DFT results

| Crystal | System | Method | Remark | Result |
|---|---|---|---|---|
| wurtzite AlN with Zn on 12.5% of the cation sites and Sn on 12.5% of the cation sites | stress-free, one quasi-random Al36Zn6Sn6N48 cell | HSE06 hybrid DFT | not checked against measurements | a 3.174 angstrom; c lattice parameter 5.092 angstrom |
| perovskite-type SrHfO$_3$ with 1 Sr on the Hf sublattice and 1 vacancy on the O sublattice per 8 formula units | minimum-energy configuration among those sampled, fully optimized, P1 symmetry, a ≤ b ≤ c in pseudocubic notation | r2SCAN+rVV10 | not checked against measurements | lattice constant a 4.076 angstrom; b-axis lattice constant 4.113 angstrom; unit cell parameter c 4.137 angstrom; formula-unit volume 69.36 Å³; mean interoctahedral B–X–B bond angle 155.7 °; largest cell-angle deviation Δθ$_{max}$ from 90° 0.5 ° |
| rutile TiO2 with 1 Bi for Ti and 1 F for O in 8 formula units | lowest arrangement found, stress-free, space group Cm, the ideal rutile cell's axes a ≤ b | DFT (PBEsol) | not checked against measurements | lattice constant a 4.847 angstrom; b-axis lattice constant 4.847 angstrom; unit cell parameter c 2.995 angstrom; formula-unit volume 34.97 Å³; largest cell-angle deviation Δθ$_{max}$ from 90° 6.3 ° |
| wurtzite AlN containing 20.8 at.% scandium relative to total cations | fully relaxed Al$_{38}$Sc$_{10}$N$_{48}$ supercell, one special quasi-random structure | r2SCAN+rVV10 | - | a 3.198 angstrom; c lattice parameter 5.005 angstrom |
| Li and Zr co-doped wurtzite GaN (4.17% and 8.33% of cation sites, respectively) | fully relaxed Ga$_{42}$Zr$_4$Li$_2$N$_{48}$ supercell, one special quasi-random structure | DFT-LDA | not checked against measurements | a 3.190 angstrom; c lattice parameter 5.159 angstrom |
| Ruddlesden-Popper Sr3Ti2O7 with 1 La for Sr and 1 Na for Sr in 2 formula units | lowest arrangement found, stress-free, space group P1, the ideal Ruddlesden-Popper cell's axes a ≤ b | DFT-LDA | not checked against measurements | lattice constant a 3.825 angstrom; b-axis lattice constant 3.826 angstrom; unit cell parameter c 20.109 angstrom; formula-unit volume 147.16 Å³; mean interoctahedral B–X–B bond angle 167.5 °; largest cell-angle deviation Δθ$_{max}$ from 90° 0.1 ° |
| scandium-doped AlN, hexagonal BN-like polymorph with planarity enforced, 33.3% cation-site doping | fully relaxed Al$_{32}$Sc$_{16}$N$_{48}$ supercell, one special quasi-random structure | DFT-LDA | - | a 3.407 angstrom; c lattice parameter 4.230 angstrom |
| Pca2₁ HfO$_2$ with Sc on 12.5% and Ta on 12.5% of the cation sites | fully relaxed Hf$_{24}$Sc$_4$Ta$_4$O$_{64}$ supercell, one special quasi-random structure | r2SCAN+rVV10 | not checked against measurements | a 5.214 angstrom; b lattice parameter 4.993 angstrom; c lattice parameter 5.026 angstrom |
| scandium-doped AlN, hexagonal BN-like polymorph with planarity enforced, 25% cation-site doping | fully relaxed Al$_{36}$Sc$_{12}$N$_{48}$ supercell, one special quasi-random structure | r2SCAN+rVV10 | - | a 3.393 angstrom; c lattice parameter 4.248 angstrom |
| perovskite SrTiO$_3$ with 1 In and 1 Ta both substituting for Ti per 8 formula units | lowest-energy config. found, stress = 0, SG Cm, pseudocubic a ≤ b ≤ c | DFT-LDA | not checked against measurements; functionals give different space groups | lattice constant a 3.893 angstrom; b-axis lattice constant 3.899 angstrom; unit cell parameter c 3.899 angstrom; formula-unit volume 59.18 Å³; mean interoctahedral B–X–B bond angle 166.5 °; largest cell-angle deviation Δθ$_{max}$ from 90° 0.3 ° |
| MgO in the rock-salt structure with Be occupying 12 of the 16 Mg sites in the cell | minimum-energy configuration among those sampled, fully optimized, I4132 symmetry, a ≤ b ≤ c in pseudocubic notation | r2SCAN+rVV10 | not checked against measurements; the rock-salt cell is probably only metastable; the structure is a saddle, not a minimum | lattice constant a 3.781 angstrom; b-axis lattice constant 3.781 angstrom; unit cell parameter c 3.781 angstrom; formula-unit volume 13.51 Å³ |
| layered hexagonal (held flat) GaN with Gd on 25% of the cation sites | stress-free, one quasi-random Ga36Gd12N48 cell | r2SCAN meta-GGA | not checked against measurements | a 3.485 angstrom; c lattice parameter 4.899 angstrom |